At the DFT-PBEsol level, CoP2 in P2_1/c, no. 14 (remark: doubtful: it includes the strain energy of another functional's geometry) shows a formation energy from the elements of -0.66 eV/atom.
At the DFT-PBE level, the (11-20) surface of TiNbCN in R3m (4.6 Å film) shows a work function of 3.77 eV.
At the DFT-PBEsol level, a neutral carbon antisite on the tungsten site (CW) in WSiC2 in R3m, no. 160 (28 atoms per supercell, pure elements as reference) shows a defect formation energy of 2.16 eV.
According to r2SCAN+rVV10, a neutral vacancy on the selenium sublattice (VSe) (next to 3 Ge) in ordered Sn0.5Ge0.5Se0.5Te0.5 in Pm, no. 6 (periodic cell with 32 atoms) has a mean radial displacement of the defect's first coordination shell (positive outward) of -0.099 Å and a greatest distance moved by any host atom of 0.862 Å.
Measurements on AlN (P63mc) find a band gap of 6.2 eV (2H, direct). At the HSE06@PBE level, wurtzite AlN in P63mc shows a computed largest energy gap near the Fermi level of 5.622 eV and a computed HOMO-LUMO gap of 5.622 eV.
According to PET-MAD-S 1.6 (machine-learned potential), Zr6CN5 in C2/m, no. 12 has a formation energy from the elements of -1.86 eV/atom.
According to r2SCAN+D3(BJ), a two-dimensional crystal of CdI2-type MgI2 (3-layer-thick film) (remark: doubtful: the result may have an error that comes from the set-up or the analysis) has a conduction-band effective mass of 0.40 mₑ.
Experiment gives bulk AlP (F-43m) a band gap of 2.45 eV (300 K, indirect). According to HSE06@PBE, zincblende AlP(110) (15.5 Å slab) has a computed energy band gap of 1.93 eV.
At the PET-OMAD-S (machine-learned potential) level, Zr3CN2(10-10) in P-3m1, no. 164 (11.3 Å slab) shows a surface energy per unit area of 3.03 J/m^2.
At the DFT-PBEsol level, a substitutional lead impurity at the aluminum site (PbAl) in ScAlO3 in R3c, no. 161 (12.5% Pb-doped) shows a total magnetization of the cell of 1 Bohr magnetons and a largest on-site spin moment of 0.238 Bohr magnetons.
According to DFT-PBE, Bi substituting for Mg in KMgAs in P4/nmm (1 in 8) (remark: doubtful: the moment doesn't fit the electron count, so bands are partly filled on this k-mesh) has a total magnetization of the cell of 0.702 Bohr magnetons and a largest on-site spin moment of 0.150 Bohr magnetons.
According to PET-MAD-S 1.6+D3(BJ) (machine-learned potential), ordered Hf0.6Zr0.4S2 in C2/m, no. 12 has a lowest zone-center optical phonon frequency (negative if imaginary) of 48.11 1/cm.
At the rev-vdW-DF2 level, the (001) surface of WPt in Pmma (10.0 Å film) (remark: doubtful: it includes the strain energy of another functional's geometry) shows a surface energy per unit area of 2.65 J/m^2.
According to rVV10, Ge2SbGaTe5 in P3m1, no. 156 has a density of states within about 0.4 eV of the Fermi energy of 0.388 states/eV per atom.
According to DFT-PBEsol, FeCoB2 in Pmn2_1, no. 31 has a volume per atom of 7.6 A^3/atom.
At the PBE+D3(BJ) level, PdTiMoS6 in Cm shows a formation energy from the elements of -0.81 eV/atom.